formula; symmetry; system; functional; formation enthalpy [eV atom⁻¹]; expt.
CuPtFeCrW4; No. 129; -; DFT (r2SCAN); -0.01; -
Sn2GeAs4; No. 82; -; r2SCAN+rVV10; -0.04; -
AlNb4C2; No. 63; -; DFT (r2SCAN); -0.55; -
Al2Mn4MoHf; No. 123; -; DFT (r2SCAN); -0.17; -
Pt3CaP2F2; No. 12; spin-restricted; DFT (r2SCAN); -1.83; -
Ca2TiF6; Immm; -; r2SCAN+U; -3.95; -
Sc3Co3SnGe2; P-62m; -; DFT (r2SCAN); -0.56; -
CoRuAs4; P2/m; -; DFT (r2SCAN); -0.34; -
CrSe; No. 129; -; DFT (r2SCAN); -0.56; -
beta-NaFeO2-type FeLiO2; -; -; r2SCAN+U; -1.94; FeLiO2 (cubic, Fm-3m): formation enthalpy -769 kJ/mol (298 K)
Mg3Co9Si16O39CNF9; No. 1; -; r2SCAN+U+rVV10; -2.67; -
MoY2O5; No. 12; -; DFT (r2SCAN); -3.25; -
CoPd2ZrO6; Imma; -; r2SCAN+U; -1.57; -
IrMo3Te5; P-1; no spin; r2SCAN+rVV10; -0.27; -
NbBiO4; No. 36; -; DFT (r2SCAN); -2.25; -
CsHgF2; P-4m2; -; HSEsol; -1.93; -
Ti2SiS5; No. 1; -; r2SCAN+rVV10; -1.29; -
Sc3Se5; C2/m; -; r2SCAN+rVV10; -1.82; -
Bi2TeSe5; No. 139; -; r2SCAN+rVV10; 0.03; -
Bi2ZnAg2Cs2; No. 12; -; DFT (r2SCAN); -0.23; -
Mn4Ca3SrO12; No. 26; -; r2SCAN+U; -2.53; -
PtMg2As; No. 194; -; DFT (r2SCAN); -0.51; -
TiCo3B2; P6/mmm; -; DFT (r2SCAN); -0.37; -
ZrMgAs2Se6; No. 2; -; r2SCAN+rVV10; -0.80; -